First-principles data

ordered Mg0.5Hg0.5Se in P3m1, Li_Hg, in the growth limit that most favours this defect; r2SCAN+rVV10 with HSE06 band edges (remark: further charges may be stable); defect formation energy with EF halfway between the VBM and CBM: 0.29 eV
Mg3MoN4 in Pmn2_1, Dy_Mg, Wyckoff position 2a at (0, 0.16, 0), chemical potentials set by the host's decomposition phases; r2SCAN with HSE06 band edges (remark: further charges may be stable); defect formation energy with EF halfway between the VBM and CBM: 0.56 eV
Sr5P8 in C2/m, O_P, Wyckoff 4i, x = 0.29, y = 0, z = 0.74, growth conditions giving the defect its lowest formation energy; r2SCAN+rVV10 with HSE06 band edges; defect formation energy with EF halfway between the VBM and CBM: 1.38 eV
ZnInGaO4 in R3m, Be_In, in the growth limit that most favours this defect; r2SCAN with HSE06 band edges (remark: further charges may be stable); defect formation energy with EF halfway between the VBM and CBM: 3.10 eV
Cs2CdSn3Se8 in P212121, Li on Cd's site, in the growth that favours it most; r2SCAN+rVV10 with HSE06 band edges (remark: further charges may be stable); defect formation energy with EF halfway between the VBM and CBM: 0.55 eV
NaZnPO4 in P21/c, Pm on Na's site, in the growth that favours it most; r2SCAN with HSE06 band edges (remark: further charges may be stable); defect formation energy with EF halfway between the VBM and CBM: 1.55 eV
Ag2ScInO4 in P-3m1, V_In, Δμ from equilibrium with the host's decomposition products; r2SCAN with HSE06 band edges (remark: further charges may be stable); defect formation energy with EF halfway between the VBM and CBM: 4.56 eV
InGa2As3 in Cc, interstitial H, in the growth that favours it most; r2SCAN+rVV10 with HSE06 band edges; defect formation energy with EF halfway between the VBM and CBM: 1.84 eV
ordered Cd0.5Zn0.5Se in P3m1, V_Cd, in the growth limit that most favours this defect; r2SCAN+rVV10 with HSE06 band edges (remark: further charges may be stable); defect formation energy with EF halfway between the VBM and CBM: 1.19 eV
Bi3In4S10 in P-1, O on S's site, site 2i at 0.38 0.38 0.48, in the growth that favours it most; r2SCAN with HSE06 band edges (remark: further charges may be stable); defect formation energy with EF halfway between the VBM and CBM: 0.68 eV
double perovskite Ca3TeO6, Cl_O, Wyckoff 4e, fractional coordinates (0.26, 0.73, 0.43), defect formation energy minimized over allowed chemical potentials; r2SCAN with HSE06 band edges; defect formation energy with EF halfway between the VBM and CBM: 2.25 eV
LaAs2 in P21/c, O on As's site, site 4e at 0.46 0.15 0.67, in the growth that favours it most; r2SCAN+rVV10 with HSE06 band edges; defect formation energy with EF halfway between the VBM and CBM: 1.63 eV
α-ZrI2, O_I, Wyckoff 2e, fractional coordinates (0.95, 0.25, 0.65), defect formation energy minimized over allowed chemical potentials; r2SCAN+rVV10 with HSE06 band edges (remark: further charges may be stable); defect formation energy with EF halfway between the VBM and CBM: 1.17 eV
rhombohedral BiAlO3 in R3c, interstitial Al, in the growth that favours it most; r2SCAN with HSE06 band edges (remark: further charges may be stable); defect formation energy with EF halfway between the VBM and CBM: 3.84 eV
GeTa2O6 in Cc, V_Ge, in the growth limit that most favours this defect; r2SCAN with HSE06 band edges; defect formation energy with EF halfway between the VBM and CBM: 1.02 eV
KNaSmTaO5 in P4/nmm, Na vacancy, in the growth that favours it most; r2SCAN with HSE06 band edges; defect formation energy with EF halfway between the VBM and CBM: 0.58 eV
ZnAl2Te4 in I-4, Al_Zn, in the growth limit that most favours this defect; r2SCAN+rVV10 with HSE06 band edges; defect formation energy with EF halfway between the VBM and CBM: 0.05 eV
beta-Li3TaO4, O_i, in the growth limit that most favours this defect; r2SCAN with HSE06 band edges; defect formation energy with EF halfway between the VBM and CBM: 2.64 eV
Sr3GeO5 in P4/ncc, La on Sr's site, site 4c at 0.25 0.25 -0.01, in the growth that favours it most; r2SCAN with HSE06 band edges; defect formation energy with EF halfway between the VBM and CBM: -0.21 eV
α-AgSbS2 in C2/c, Sb_i, in the growth limit that most favours this defect; r2SCAN with HSE06 band edges (remark: further charges may be stable); defect formation energy with EF halfway between the VBM and CBM: 2.00 eV
Cu3PSe4 in Pmn21, Sb on Se's site, site 4b at 0.24 0.66 0.62, in the growth that favours it most; r2SCAN with HSE06 band edges; defect formation energy with EF halfway between the VBM and CBM: 1.64 eV
stannite Cu2CdSiTe4, Si_Cu, in the growth limit that most favours this defect; r2SCAN+rVV10 with HSE06 band edges; defect formation energy with EF halfway between the VBM and CBM: 2.15 eV
LaBiO4 in C2/c, Sn_Bi, Δμ from equilibrium with the host's decomposition products; r2SCAN with HSE06 band edges (remark: further charges may be stable); defect formation energy with EF halfway between the VBM and CBM: 1.57 eV
delafossite YCuO2 in R-3m, Cu_i, in the growth limit that most favours this defect; r2SCAN with HSE06 band edges; defect formation energy with EF halfway between the VBM and CBM: 1.96 eV